{"compound": "hydroxylated monoclinic HfO2(-111) slab carrying 2.3 bridging and 2.3 terminal OH groups per square nanometer", "system": "band of the skeletal bend at Si bonded to C, two Cl and two O (one mode per cell) at the reacting site after the step O-H* + Si(nPr)Cl3 → O-Si(nPr)Cl2* + HCl, 1.3 nm² cell", "method": "r²SCAN+rVV10", "remark": "the product may have lower forms", "weight of the assigned motion in the band [%]": 40}